Calculated properties

1. LaMg₄Ag intermetallic (No. 51): r²SCAN bulk modulus 46 GPa
2. UNi2Al3 (P6/mmm): r²SCAN plasma frequency 2.97 eV, rms Fermi velocity 3.42 ×10⁵ m/s, resistivity times mean free path 21.5 ×10⁻¹⁶ Ω m², lowest plasma frequency 2.35 eV, highest plasma frequency 3.93 eV, resistivity times mean free path along best axis 13.2 ×10⁻¹⁶ Ω m²
3. yttrium copper magnesium telluride YCuMgTe₃ (No. 11): HSE06 calculated least direct gap 1.12 eV, calculated band gap with spin-orbit coupling 0.88 eV, calculated least direct gap with spin-orbit coupling 1.04 eV
4. Cs4YNp3S8 (R-3m): HSE06 calculated band gap 1.32 eV
5. Dion–Jacobson layered perovskite CsLaNb₂O₇: GW (G₀W₀@r2SCAN) calculated least direct gap 3.69 eV, quasiparticle weight at valence top 0.75, quasiparticle weight at conduction bottom 0.80, calculated band gap with spin-orbit coupling 3.41 eV, calculated least direct gap with spin-orbit coupling 3.65 eV
6. AcAmB12 (P4/mmm): r²SCAN electrons per atom (filled shells, Am 5f) 6.8, band centre from the Fermi level (filled shells, Am 5f) -0.69 eV, electrons per atom (filled shells, B 2p) 2.4, band centre from the Fermi level (filled shells, B 2p) -5.63 eV
7. RbBS₂ (No. 167): r2SCAN+rVV10 hole mass (in the ab plane) 1.2 m_e, hole mass (along c) 6.8 m_e
8. ScZrRh (Cmcm): r²SCAN field gradient Vzz (Sc) -0.92 ×10²¹ V/m², field gradient's asymmetry (Sc) 0.56, quadrupole coupling size (Sc) 4.88 MHz, highest NQR line (Sc) 1.01 MHz, field gradient Vzz (Zr) 10.3 ×10²¹ V/m², field gradient's asymmetry (Zr) 0.19
9. lanthanum gallium arsenide La₁₀Ga₃As₃ (No. 189): r²SCAN states at the Fermi level per eV per atom of its element (La 5d) 0.84, states at the Fermi level per eV per atom of its element (La 4f) 0.083, states at the Fermi level per eV per atom of its element (Ga 4s) 0.017, states at the Fermi level per eV per atom of its element (Ga 4p) 0.76, states at the Fermi level per eV per atom of its element (As 4s) 0.016, states at the Fermi level per eV per atom of its element (As 4p) 0.082
10. zirconium manganese silicide Zr₆MnSi₂ (No. 189): r²SCAN reflectance (450 nm) 49 %, reflectance (550 nm) 52 %, reflectance (633 nm) 55 %, reflectance (650 nm) 56 %
11. CuAlGeTe4 (I-4): r2SCAN+rVV10 shifted to the HSE06 gap refractive index at 589 nm (across c) 3.55, refractive index at 589 nm (along c) 3.31
12. vanadium zinc indium carbide V₄ZnInC₂ (No. 187): r²SCAN interband ε2 (3 eV) 16, interband ε2 (5 eV) 13
13. cesium copper oxide Cs₄CuO₂ (No. 12): r2SCAN+rVV10 formation energy -1.04 eV per atom
14. C₁₅H₁₂ClN₅O (No. 4): r2SCAN+rVV10 volume 10.0 Å³ per atom
15. Ag2USe3 (P21/m): r2SCAN+rVV10 volume 24.1 Å³ per atom
16. magnesium cobalt oxide Mg₆CoO₈ (No. 225): r2SCAN+U shifted to the HSE06 gap refractive index at long wavelengths 1.92, electronic permittivity 3.69, refractive index at 589 nm 2.00, Abbe number 15, onset of direct absorption at 1 per μm 3.56 eV, calculated onset above band gap 0.13 eV